Crystal  Symmetry  System  Functional  Remark  Result  lab value
Sr₈Sn₃GeP₈  P1, no. 1  -  r²SCANh  -  calculated minimum direct band gap 1.265 eV  -
TiCo₂Sn  P4/mmm, no. 123  ε_biax = +1% in the (001) plane, all other strains zero  GGA-PBEsol  -  net magnetic moment μ 0.38 μ_B/atom  unstrained TiCo2Sn (full Heusler, Fm-3m): saturation moment per atom = 0.49 μB
WZ indium arsenide  -  +3% uniaxial deformation along [0001]  PET-MAD-S 1.6 (machine-learned potential)  -  E_strain 7.657 meV per atom; longitudinal stress in uniaxial tension (+) or compression (−) 2.876 GPa  -
Cd₄ZnHgSe₅Te  Cm, no. 8  +1.5% uniaxial deformation along [001]  GGA-PBEsol  -  V/N 28.4 Å^3/atom  -
C₅FeO₅  C2/c, no. 15  -  LDA  doubtful  mh* (harmonic average over directions) 7.556 mₑ  -
Au₂GaPb₂  Cmc2₁, no. 36  -0.75% uniaxial deformation along [100]  HSE  -  calculated bandgap 0.00 eV  -
Ga8AsP3Sb4  C2  -  LAK  doubtful  average electron effective mass 0.14 mₑ  -
Cs₃NbO₄  Imm2, no. 44  biaxially strained by -0.75% in the (001) plane  HSE  -  largest Cs–ligand distance in the first coordination shell 3.093 Å; ε⊥ (normal to the (001) plane) 0.573 %  -
C₆H₉N₃S₂  P2₁, no. 4  biaxially strained by -1.5% in the (001) plane  LDA  -  average electron effective mass 1.90 mₑ  -
YSc₂O₃  P3̄m1, no. 164  -  r²SCAN  -  density of states N(E) averaged over approximately EF ± 0.2 eV 0.391 states/eV per atom  -
Cd₂HgZnS₄  P1, no. 1  -  SevenNet-0 (machine-learned potential)  -  E_f -0.54 eV atom⁻¹  -
chalcopyrite-type CuPN₂  -  biaxially strained by +1.2% in the (001) plane  r²SCAN  -  V/N 9.7 Å^3/atom  -
Hf₃W  Immm, no. 71  -  rev-vdW-DF2  doubtful: it includes the strain energy of another functional's geometry  E_f 0.07 eV atom⁻¹  -
Sr3Zn  P4/mmm  +2% biaxial strain in the (001) plane  r²SCAN  -  V/N 42.7 Å^3/atom  -
Pb₄CGe₃  P3m1, no. 156  -  HSE  -  density of states N(E) averaged over approximately EF ± 0.2 eV 0.240 states/eV per atom  -
BaSrTi2O6  P4mm  +0.8% biaxial strain in the (001) plane  GGA-PBEsol  -  lowest zone-centre optic mode frequency (negative when imaginary) -149.0 cm⁻¹; mean high-frequency relative permittivity 6.415; direction-averaged n(0) 2.533; birefringence Δn (ne − no) -0.039  Ba0.5Sr0.5TiO3 (alloy, Pm-3m): electronic permittivity = 5.43 (298 K, square of refractive index, film deposited at 25% OMR, refractive index squared), refractive index = 2.37 (film, at 600 nm, 298 K)